Calculated properties

formula; space group; system; functional; remark; result
hydroxylated wurtzite ZnO(0001), with 5.6 bridging OH per nm², after adsorbing 0.9 HCl per nm²; -; removal of one surface atom as H2O(g), 1.08 nm² cell; rev-vdW-DF2//r²SCAN+rVV10; "not checked against measurements; a rebuilt layer, which a real surface needn't reach; an upper bound; the polar slab has an unscreened field"; removal energy (at the easiest site found, with any ligands taken from the surface) 1.22 eV
aluminum nitride (AlN); -; aluminum-site zinc next to an interstitial hydrogen atom, charge 0, C3v symmetry; DFT (r2SCAN); -; "bond length H-N (at the defect) 1.015 Å; net spin moment 0 μB"
monoclinic HfO2; -; hafnium-site silicon, charge 0, atom: O with 3 Hf at 2.06 to 2.16 Å, 2.8 Å from the defect; HSE06 ΔSCF on r²SCAN geometries; such values missed their lab check; "core-level O 1s binding-energy shift (relative to the same site in the perfect crystal) -0.84 eV; core-level O 1s binding-energy shift (relative to the mean over O's sites in the perfect crystal) -0.58 eV"
underdense amorphous InGaZnO4 of density 5.53 g/cm³; -; O atom (bonded to 2 In and 1 Ga at 1.84 to 2.10 Å), defect-free, quenched sample 3; LAK on r²SCAN geometries; "such values missed their lab check; a learned potential made the glass"; quadrupole coupling C_Q of ¹⁷O 5.52 MHz
gas-phase dissociative electron attachment e⁻ + SnH3(tBu) → SnH2(tBu) + H⁻; -; -; PBE0-D3(BJ)//ωB97X-D3(BJ); not checked against measurements; thermochemical threshold energy at 0 K 2.49 eV
pristine RuAl(110); -; "F atom (bonded to Al and Ru of the surface; one of 2 alike) of reacted NF3 (split into N (on Al and Ru) and 3 × F (on Al and Ru)), coverage 1.00 per nm²"; r²SCAN ΔSCF on r²SCAN+rVV10 geometries; "its lab check passed, but had no case like this; other products may be lower"; core-level F 1s binding energy (from the Fermi level, calibrated to one measured line) 684.06 eV
AlHI(a) → AlH(a) + I(a) on CoAl(110)-Al/Co; -; -; RPBE//rev-vdW-DF2; this method puts whole depositions too far uphill; reaction energy (each species adsorbed separately) 0.19 eV
gallium arsenide (GaAs); -; gallium-site silicon, charge +1, no free-carrier scattering, 1e20 defects/cm³; r²SCAN + T-matrix and Boltzmann transport; "this method missed its lab check on dopants that give free carriers; the defect's scattering is probably a little low"; "lattice thermal conductivity at 200 K 52.4 W/(m K); lattice thermal conductivity at 400 K 26.0 W/(m K); lattice thermal conductivity at 600 K 17.0 W/(m K)"
gas-phase dissociative ionization e⁻ + AlH2Et → AlHEt + H⁺ + 2 e⁻; -; -; CCSD(T)//ωB97X-D3(BJ); not checked against measurements; thermochemical threshold energy at 0 K 17.20 eV
single Ru adatom on the W(110) surface alloy with 25 at.% Sn in the outermost layer; -; -; transition-state theory on PBEsol with r²SCAN+rVV10's prefactor; "not checked against measurements; the added element's arrangement is assumed"; "rate per path of hopping in the easiest direction (25 °C) 6.2e-14 s⁻¹; rate per path of hopping in the easiest direction (100 °C) 7.7e-09 s⁻¹; rate per path of hopping in the easiest direction (250 °C) 0.0049 s⁻¹; rate per path of hopping in the easiest direction (400 °C) 8.1 s⁻¹"
*SiHI2 → *SiI2 + *H on C54-TiSi2(111) (Si-terminated); -; -; RPBE//rev-vdW-DF2; not checked against measurements; reaction energy (each species adsorbed separately) -0.03 eV
fourth transition state in the aqueous cleavage of the Si-O bond of SiF3-OSi(CH3)3 (a cluster model of a silylated oxide or low-k film) by OH⁻; -; "3 further explicit waters, etchant at 1 mol/L, associative path; at this point: Si-O breaks"; ωB97M-V/SMD//B3LYP-D4; -; "Si-O Wiberg bond order (bond to the leaving group) 0.11; intrinsic atomic orbital charge on the central Si 1.97 e; intrinsic atomic orbital charge on the leaving O -0.87 e"
amorphous In-Ga-Zn oxide (In:Ga:Zn = 3:1:1); -; "O atom (bonded to 3 In and 1 Zn; 3.16 Å from the defect) at an O vacancy (charge +2; the missing O was bonded to 2 In and 1 Zn; nearest metals In at 2.6 Å, In at 2.6 Å, Zn at 2.9 Å, Ga at 3.1 Å and In at 3.5 Å)"; HSE06 on r²SCAN geometries; "such values missed their lab check; a learned potential made the glass; includes a lasting rearrangement of the glass"; quadrupole coupling C_Q of ¹⁷O 1.46 MHz
non-crystalline In-Ga oxide of metal composition In:Ga = 3:1; -; "O atom (bonded to 2 In and 2 Ga; to 1 In and 2 Ga without the defect; 3.51 Å from the defect) at an O vacancy holding one H (charge +1; as H on metal; the missing O was bonded to 1 In and 2 Ga; nearest metals Ga at 1.8 Å, Ga at 2.2 Å, In at 2.3 Å, In at 3.2 Å and Ga at 3.2 Å)"; DFT (r2SCAN); "such values missed their lab check; a learned potential made the glass"; "quadrupole coupling C_Q of ¹⁷O -2.77 MHz; field-gradient asymmetry η 0.57"
dissociation of adsorbed Ir(cyclo[C(CHCH3)CHCHCHCH])(CO)2 into Ir(CO)2* and cyclo[C(CHCH3)CHCHCHCH]* on Ir(111); -; -; harmonic transition-state theory on r²SCAN+rVV10//rev-vdW-DF2; the same calculation in rev-vdW-DF2 missed its lab check on barriers; "log10 of the forward rate constant in s⁻¹ (200 °C) 6.2; log10 of the forward rate constant in s⁻¹ (300 °C) 7.4; log10 of the forward rate constant in s⁻¹ (400 °C) 8.2; log10 of the backward rate constant in s⁻¹ (300 °C, per site at unit coverages) 5.7"
Ni/Si-terminated NiSi(111) with adsorbed CH2C(NH2)NH2; -; -; RPBE//rev-vdW-DF2; the same calculation in rev-vdW-DF2 missed its lab check; "adsorption energy (negative if bound) -1.13 eV; formation energy (against CH4(g), NH3(g) and H2(g)) 2.49 eV"
amorphous InGaZnO_x (In/Ga/Zn molar ratio 2/1/1); -; "In atom (bonded to 6 O; to 5 O without the defect; 3.03 Å from the defect) at interstitial H (charge -1; as a hydroxyl; nearest metals Ga at 2.4 Å, In at 2.7 Å, In at 2.7 Å, In at 2.8 Å and In at 2.8 Å)"; LAK on r²SCAN geometries; "such values missed their lab check, which had only other elements; a learned potential made the glass; metals trap two of the electrons, and in HSE06 such forms are almost never as stable as charge +1"; quadrupole coupling C_Q of ¹¹⁵In -317 MHz
O–O pair (neutral atoms, isolated); -; lowest electronic state found, relative to the separate atoms; scalar-relativistic MP2; "not checked against measurements; less sure, as one determinant describes the pair poorly"; "interaction energy (0.3 Å apart) 687.1 eV; interaction energy (0.35 Å apart) 479.7 eV; interaction energy (0.4 Å apart) 334.9 eV; interaction energy (0.45 Å apart) 233.6 eV; interaction energy (0.5 Å apart) 163.3 eV"
amorphous In-Zn oxide (In:Zn = 1:5); -; "O atom (bonded to 3 In and 1 Zn; to 3 In and 2 Zn without the defect; 2.49 Å from the defect) at interstitial H (charge -1; as H on metal; nearest metals Zn at 1.7 Å, Zn at 1.9 Å, In at 2.5 Å, Zn at 2.6 Å and Zn at 2.7 Å)"; HSE06 on r²SCAN geometries; "such values missed their lab check; a learned potential made the glass; usually not the lowest form at this charge"; quadrupole coupling C_Q of ¹⁷O -1.95 MHz
gas-phase reaction SiHMe(OEt)2 → SiMe(OEt) + EtOH; -; -; transition-state theory on r²SCAN-D4//PBE0-D3(BJ); not checked against measurements; "log10 of the high-pressure rate constant in s⁻¹ (200 °C) -21.1; log10 of the high-pressure rate constant in s⁻¹ (300 °C) -15.1; log10 of the high-pressure rate constant in s⁻¹ (400 °C) -10.8"
cobalt silicide (CoSi2); No. 225; silicon vacancy; r²SCAN + dilute-defect thermodynamics with r²SCAN vibrations; "this method missed its lab check on diffusion in compounds; the vibrations may not be converged with the k-points"; "log10 of the equilibrium concentration per lattice site at 400 °C (stoichiometric crystal) -17.8; log10 of the equilibrium concentration per lattice site at 400 °C (0.2 at.% excess Co) -15.8; log10 of the equilibrium concentration per lattice site at 400 °C (0.2 at.% excess Si) -19.1"
F monomer on Ru(0001); -; -; RPBE; not checked against measurements; adsorption energy from the free atom (negative if bound) -3.751 eV
half-monolayer (2×1) phase of O in triply coordinated sites on Mo(110); -; O atom (bonded to H, and to 3 Mo of the surface) of intact adsorbed OH, coverage 0.89 per nm²; RPBE ΔSCF on r²SCAN+rVV10 geometries; not checked against measurements; core-level O 1s binding-energy shift (relative to O bonded to 2 H in gaseous H2O, after adding the adsorbate-free surface's work function) -2.91 eV
monoclinic ZrO2; -; oxygen-site tellurium, on the O site with 4 Zr neighbours at a mean 2.21 Å, net spin 1 μB at charge +5 and 0 μB at charge +4, in a metastable form at charge +5; DFT (r2SCAN); "it has rearranged away from the named sites; one charge is never the lowest (negative U); an unsure charge correction; such values missed their lab check"; emission width at 0 K (electron capture at charge +5) 0.49 eV